According to DFT (r2SCAN), ordered MnS<sub>0.25</sub>Se<sub>0.75</sub> (Cm) (remark: not the ground state) has a ΔE<sub>f</sub> of -0.93 eV per atom. At the WC level, InAl<sub>2</sub>PSb<sub>2</sub> (P3m1) (remark: doubtful: it includes the strain energy of another functional's geometry) shows a ΔE<sub>f</sub> of -0.13 eV per atom. At the r2SCAN+D3(BJ) level, Al<sub>2</sub>Sn<sub>4</sub>O<sub>11</sub> (P-1) shows a ΔE<sub>f</sub> of -2.21 eV per atom. At the DFT (PBEsol) level, V<sub>4</sub>Au<sub>2</sub>CN (P-3m1) shows a ΔE<sub>f</sub> of -0.63 eV per atom. At the r2SCAN+SOC level, Na2TlInBr4 (P2/m) shows a ΔE<sub>f</sub> of -1.38 eV per atom. According to MACE-MPA-0 (machine-learned potential), InSn (P6<sub>3</sub>/mmc) (remark: doubtful: it relaxed to a cell whose proportions differ from the given one's by over 8%) has a ΔE<sub>f</sub> of 0.10 eV per atom. According to DFT (PBEsol), Ag<sub>2</sub>CuSn (Pmmm) has a ΔE<sub>f</sub> of 0.04 eV per atom. According to DFT (r2SCAN), YSbO<sub>4</sub> (Cmmm) has a ΔE<sub>f</sub> of -2.60 eV per atom. At the DFT (PBEsol) level, FeNi5Ga2 (I4/mmm) shows a ΔE<sub>f</sub> of -0.26 eV per atom. At the hybrid DFT (HSE06) level, Ga<sub>2</sub>Al<sub>4</sub>N<sub>3</sub>As<sub>3</sub> (Cm) shows a ΔE<sub>f</sub> of -0.53 eV per atom. According to BEEF-vdW, TiMoCu2 (Imm2) has a ΔE<sub>f</sub> of 0.18 eV per atom. According to r2SCAN+rVV10, CaBeSi<sub>2</sub>As<sub>4</sub> (I-4) has a ΔE<sub>f</sub> of -0.28 eV per atom.